According to HSE06-D3(BJ)//r2SCAN+rVV10 with a CCSD(T) cluster correction, the etch step (*NH)2(*O)SiF + H(g) → (*NH)2SiHF + *O• (H• breaking the Si-O back bond, from the Si side; NH in place of two of the site's O neighbours) on α-cristobalite SiO2(101) with 4.9 single silanols per nm² (1.63 nm² cell) (remark: not checked against measurements) has an adsorption energy of the pre-reaction complex (negative if exothermic) of -0.04 eV and an energy of reaction (infinitely separated reactants to product) of 2.29 eV. At the rev-vdW-DF2//r2SCAN+rVV10 level, the reaction Si4H10(g) → Si2H5* + Si2H5* (dissociative adsorption; Si2H5 goes to the Si rest atom and Si2H5 to the Si adatom) at an adatom and the nearest rest atom (bare Si and bare Si) on clean Si(111)-(2×2) with adatoms (cell cross-section 1.54 nm² parallel to the surface) (remark: not checked against measurements) shows a precursor-state adsorption energy before reaction (negative = bound) of -0.56 eV and an E_rxn (product vs. separated reactants) of -2.23 eV. According to RPBE//r2SCAN+rVV10, the etch step (*N)2(*NH)SiF + HCl(g) → (*N)2SiClF···*NH2 (HCl adding across the Si-N back bond (to *NH)) on β-Si3N4(0001) terminated with 6.0 NH2/nm² and 6.0 NH/nm² (simulation cell with a 1.50 nm² cross-section parallel to the surface) (remark: not checked against measurements; a proton is already shared or passed in the adsorbed state) has an adsorption energy of the unreacted molecule (negative = exothermic) of -0.52 eV. According to HSE06-D3(BJ)//r2SCAN+rVV10, the etch step (*Ge)2(*GeH)Ge• + CH3Cl(g) → (*Ge)2(*GeH)GeCl + CH3(g) (the dangling bond taking Cl from CH3Cl) on (2×1)-reconstructed Ge(100) surface with each dimer atom capped by a single H (computational cell spanning 1.28 nm² in the surface plane) (remark: not checked against measurements) has an adsorption energy of the pre-reaction complex (negative if exothermic) of -0.29 eV, a ΔE (separated reactants → separated products) of -0.03 eV, a ΔE_rxn from isolated reactants to adsorbed products (before desorption) of -0.09 eV and an energy required to desorb the volatile reaction product of 0.05 eV. According to r2SCAN+rVV10, the reaction AlMe3 → AlMe2* + Me* (dissociative adsorption) on clean (10-10) facet of wurtzite-phase ZnO (cell cross-section 1.34 nm² parallel to the surface) (remark: not checked against measurements) has a precursor-state adsorption energy before reaction (negative = bound) of -2.48 eV, an E_rxn (product vs. separated reactants) of -1.27 eV and a product energy referenced to the separated reactants, at the energetically preferred site found of -2.86 eV.